C4H7I2NTe2 in No. 9, +3.6% strain applied along the [001] axis / PBEsol / volume per atom 16.9 Å³/atom
CrCo2Ge in No. 123 / r2SCAN / volume per atom 11.6 Å³/atom
Ni5AuIn9 in No. 157 / r2SCAN / volume per atom 18.3 Å³/atom
As6S2Te7 in No. 12 / rev-vdW-DF2 / volume per atom 26.7 Å³/atom